r²SCAN with semicore states predicts that an O atom (bonded to 2 Ga and 1 Zn at 1.82 to 1.98 Å) in amorphous mixed oxide of indium, gallium and zinc in the atomic proportions 3:2:1 (quenched sample no. 6, free of defects) (remark: such values missed their lab check; a learned potential made the glass) has a quadrupole coupling C_Q of ¹⁷O of 5.02 MHz.
HSE06 ΔSCF on r²SCAN+rVV10 geometries predicts that a surface N atom (bonded to 3 Al, and to B of the adsorbate; level with the adsorbate-free surface's top heavy atom) beside reacted B2H6 (rearranged) on bare AlN(10-10) (coverage 1.08 per nm²) (remark: its lab check passed, but had no case like this; other products may be lower) has a core-level N 1s binding energy (from the vacuum level of the adsorbate-free surface, calibrated to one measured line) of 401.68 eV and a core-level N 1s binding-energy shift (relative to the substrate's own line) of 0.56 eV.
ωB97M-V/SMD//B3LYP-D4 predicts that the reaction NH2OH + SiH(OH)2(SiH3) → Si(OH)2(ONH2)(SiH3) + H2 in aqueous solution (1 M undissociated species in pure water, implicit solvent only) (remark: checked against only a few measurements) has a Gibbs energy of reaction at 25 °C of -79.6 kJ/mol and an electronic energy of reaction of -79.9 kJ/mol.
r²SCAN on HSE06 geometries gives rhodium in an interstitial position (Rh_i) in 4H-SiC (4H polytype, charge +1, spin 1, about C3v symmetry, nucleus: Si with 4 C at 1.88 to 1.89 Å, 3.78 Å from the atom with the most spin, mean of 3 alike) (remark: the ground state is unsure; the isotropic part lacks core polarization) an isotropic ²⁹Si hyperfine coupling a of -13.0 MHz and an axial ²⁹Si hyperfine coupling b (A∥ = a + 2b) of -1.17 MHz.
DD-PBE0 on HSE06 geometries predicts that Mg on Si's site next to interstitial K in alpha-quartz SiO2 (P3221) (charge 0, spin 1/2, about C1 symmetry, nucleus: O with 1 Si at 1.63 Å and 1 Mg at 1.88 Å, with the most spin) (remark: HSE06, which gave the structure, may spread the hole too far) has an isotropic ¹⁷O hyperfine coupling a of -65.1 MHz, an axial ¹⁷O hyperfine coupling b (A∥ = a + 2b) of -108 MHz, a quadrupole coupling eQVzz/h of ¹⁷O of -11.2 MHz and a net spin on the atom (in its Voronoi cell) of 0.681 electrons.
r²SCAN+rVV10 gives a HfSSe (S-Hf-Se from the bottom) on ZrS2 bilayer with the ZrS2 layer on AbC and the HfSSe layer on BcA sites (atomic planes listed from the bottom, A/B/C for anions, layers strained to share one in-plane unit cell) (remark: not checked against measurements) an energy relative to AbC AbC stacking of 20.78 meV per unit cell, an interlayer spacing between the facing atomic planes of 3.140 Å, an electrostatic potential step (vacuum above minus below) of -38.2 mV, an interlayer shear mode of rigid layers of 11.6 cm-1, an interlayer breathing mode of rigid layers of 33.0 cm-1 and an electron transfer from the lower layer to the upper of -0.41 ×10¹² cm⁻².
r²SCAN+rVV10 gives polar orthorhombic (Pca21) ZrO2 ((101) film at -2% biaxial strain, lowest unconstrained path found for polarization reversal in 32 formula units) (remark: not checked against measurements) a switching barrier of 40.0 meV per formula unit.
r2SCAN gives an O vacancy (charge 0) in amorphous InGaZnO4 of low density (4.75 g/cm³) (remark: not checked against measurements; a learned potential made the glass; with the core hole its sign may differ; some sites aren't minima in HSE06; some sites include a lasting rearrangement of the glass) an initial-state O 1s binding-energy shift (averaged over the O within 4 Å of the defect, relative to the same atoms without it, mean over 32 sites) of -0.03 eV, an initial-state O 1s binding-energy shift (averaged over the O within 4 Å of the defect, relative to the same atoms without it, lowest of 32 sites) of -0.38 eV, an initial-state O 1s binding-energy shift (averaged over the O within 4 Å of the defect, relative to the same atoms without it, highest of 32 sites) of 0.13 eV and a scatter (1σ) of the initial-state O 1s binding-energy shift (among 32 sites, each averaged over the O within 4 Å of the defect, relative to the same atoms without it) of 0.12 eV.
r²SCAN+rVV10 predicts that one Ne atom in non-crystalline ZrSiO4 (at one cell's bottleneck, in a ring of 3 Zr, 2 Si and 5 O atoms, centred 1.99 Å from the nearest atom of the undisturbed glass, closest contact Ne to O 2.25 Å) (remark: not checked against measurements; a learned potential made the glass) has a barrier to permeation (highest point of the easiest path through the glass, relative to the free gas) of 1.58 eV, a barrier to diffusion (highest point of the easiest path through the glass, relative to the lowest site) of 1.61 eV and a zero-point correction to the barrier to permeation of 0.05 eV.
r²SCAN+rVV10//rev-vdW-DF2 gives CH2C(C)O* on Al/Cu-terminated η2-CuAl(001), Miller indices in the b < c < a setting (remark: the same calculation in rev-vdW-DF2 missed its lab check) a formation energy (against CH4(g), H2O(g) and H2(g)) of 3.36 eV.
r²SCAN+rVV10 gives GaN in the NaCl (B1) structure containing 4.17% beryllium and 4.17% tin on the metal sites (σ = 0, single SQS configuration, Ga44Be2Sn2N48) (remark: this method missed its lab check) an energy relative to the wurtzite phase of 857.3 meV per formula unit.
r²SCAN+rVV10 gives a tetragonal P4mm KNbO3(001) slab between two Rh-terminated RhAl(001) contacts held at the same potential (16 cation planes thick, ending in NbO2 below and KO above, CsCl-type RhAl strained to fit the film, abrupt single-domain model, polarized toward the top interface, reached by spontaneous reversal from the opposite polarity, at the interface that the polarization points toward) (remark: not checked against measurements; the electrode is strained by up to 5.6%) an areal density of contacts from the film's O to the electrode's Rh of 6.3 per nm², a shortest length of contacts from the film's O to the electrode's Rh of 2.21 Å, a mean length of contacts from the film's O to the electrode's Rh of 2.21 Å, an areal density of contacts from the film's K to the electrode's Rh of 31.7 per nm², a shortest length of contacts from the film's K to the electrode's Rh of 2.61 Å and a mean length of contacts from the film's K to the electrode's Rh of 3.48 Å.
HISS predicts that a regular Si-O bond near the interface of amorphous SiO2 on β-Ga2O3(-201) (1.7 Å into the amorphous SiO2 from interface 1, total charge 0, reaction: Si-O + H2O → Si-OH + H-O) (remark: one path at one site in one model; the bonds that change differ from those named; not checked against measurements) has an energy of the initial state relative to the neutral site alone and H2O in the gas of 0.72 eV, an energy of the transition state relative to the neutral site alone and H2O in the gas of 0.74 eV and an energy of the final state relative to the neutral site alone and H2O in the gas of -0.40 eV.
rev-vdW-DF2 predicts that the band of the bend of OH bonded to two Hf (the 3rd highest in wavenumber of 6 such; one mode per cell) at the reacting site before the step O-H* + O-HfCl3* → (O)2HfCl2* + HCl (earlier: HfCl4 binds at O-H and loses Cl as HCl) on amorphous HfO2 surface carrying 6.7 × 10¹⁴ OH/cm² (lateral cell size 1.2 nm²) (remark: not checked against measurements; one small patch, and a learned potential made the glass) has an infrared intensity (per cell, field normal to the surface) of 51 km/mol.
PBEsol gives the band of the bend of SiH bonded to three Si (the higher in wavenumber of 2 such; one mode per cell) at the reacting site after the step BH3(g) + H* → BH2* + H2(g) (at a surface Ge atom next to Si) on Si(001)-(2×1):H surface (lateral cell size 2.4 nm²) (remark: not checked against measurements; the product may have lower forms) an infrared intensity (per cell, field normal to the surface) of 0.4 km/mol.
PBEsol ΔSCF on r²SCAN+rVV10 geometries gives a surface O atom (bonded to 2 Al, and to Si of the adsorbate; 0.3 Å above the adsorbate-free surface's top heavy atom) beside reacted SiMe3Cl (split into C3H9Si (on O) and Cl (on Al)) on bare α-Al2O3(1-102) (coverage 0.82 per nm²) (remark: its lab check passed, but had no case like this; other products may be lower) a core-level O 1s binding energy (from the vacuum level of the adsorbate-free surface, calibrated to one measured line) of 537.18 eV and a core-level O 1s binding-energy shift (relative to the substrate's own line) of 1.05 eV.
transition-state theory on RPBE with r²SCAN+rVV10's prefactor gives a single Pd adatom on Zn(0001) (remark: the same calculation in r2SCAN+rVV10 missed its lab check on barriers; only a scale, as the barrier is under 3 kT) a rate per path of hopping in the easiest direction (25 °C) of 1.1e+12 s⁻¹, a rate per path of hopping in the easiest direction (100 °C) of 1.3e+12 s⁻¹, a rate per path of hopping in the easiest direction (250 °C) of 1.5e+12 s⁻¹ and a rate per path of hopping in the easiest direction (400 °C) of 1.6e+12 s⁻¹.
r²SCAN+rVV10 predicts that SiH2Cl2 on the 0.25 ML fcc-O (2×2) precovered Pt(111) surface (undissociated, 0.94 molecules/nm²) (remark: not checked against measurements; at best metastable, as a reacted form is lower in r2SCAN+rVV10) has an adsorption energy (negative if bound) of -0.73 eV.
RPBE//rev-vdW-DF2 gives the reaction Rh(MeCp)(chd)* → Rh(cyclo[C(CH2)CHCHCHCH])(chd)* + H* on Rh(211) precovered with 7.3 CO per nm² (1.78 nm² cell, chd: 1,3-cyclohexadiene) (remark: the barrier may be too high, as the path starts above the reactants' lowest state) an energy of the transition state relative to the gas-phase reactant of 1.80 eV and an energy of the transition state less that on the clean surface, both relative to the gas of 1.29 eV.
harmonic transition-state theory on optB88-vdW//rev-vdW-DF2 gives the reaction CH2C(O)CCHC* + O* → CHC(O)CCHC* + OH* on Ir(100) (remark: the same calculation in rev-vdW-DF2 missed its lab check on barriers; a lower path, on which other bonds change too, may exist) a log10 of the forward rate constant in s⁻¹ (200 °C, per site at unit coverages) of 3.0, a log10 of the forward rate constant in s⁻¹ (300 °C, per site at unit coverages) of 4.9, a log10 of the forward rate constant in s⁻¹ (400 °C, per site at unit coverages) of 6.2 and a log10 of the backward rate constant in s⁻¹ (300 °C, per site at unit coverages) of 0.7.
DD-r²SCAN predicts that sodium incorporated on the calcium sublattice (Na_Ca) in fluorite CaF2 (total magnetic moment 2 μB for q = +1 and 1 μB for q = 0) (remark: one vibration describes it poorly; such values missed their lab check) has a Huang Rhys factor (charge +1, from the geometry of charge 0) of 53, an effective phonon energy (charge +1, along the +1/0 configuration coordinate) of 46 meV, a Huang Rhys factor (charge 0, from the geometry of charge +1) of 100, an effective phonon energy (charge 0, along the +1/0 configuration coordinate) of 34 meV and an emission width at 0 K (electron capture at charge +1) of 1.02 eV.
a mean-field microkinetic model on RPBE//rev-vdW-DF2 (worse than guessing on published processes) predicts that thermal ALD of MoSi2 on Mo/Si-terminated tetragonal MoSi2(110) from Mo(PF3)6, then SiH2I2 (doses: 10 Pa for 2 s then 100 Pa for 10 s, with 5 s purges) (remark: this model missed its lab check; no growth of MoSi2; that may be false, as this functional puts deposition too far uphill) has a net Mo growth per cycle (400 °C) of 0.00 atoms/nm² and a net Si growth per cycle (400 °C) of 0.00 atoms/nm².
r2SCAN predicts that a free-standing 0.98 nm diameter [001] nanowire of Cu3Al (Pmmn) (with the a axis shorter than b, 28 atoms per repeat, as Al7Cu21, 300 K, current along the wire, by projection on atomic spheres) has a share of the ballistic conductance (on the undercoordinated atoms) of 75.0 %.
r2SCAN gives an O atom (bonded to 1 In, 1 Ga and 2 Zn; 3.34 Å from the defect) at interstitial H (charge -1; as a hydroxyl; nearest metals Zn at 2.6 Å, Zn at 2.6 Å, In at 2.6 Å, In at 2.6 Å and Ga at 2.7 Å) in amorphous mixed oxide of indium, gallium and zinc in the atomic proportions 5:1:3 (remark: such values missed their lab check; a learned potential made the glass; metals trap two of the electrons, and in HSE06 such forms are almost never as stable as charge +1; includes a lasting rearrangement of the glass) a quadrupole coupling C_Q of ¹⁷O of -2.63 MHz and a field-gradient asymmetry η of 0.43.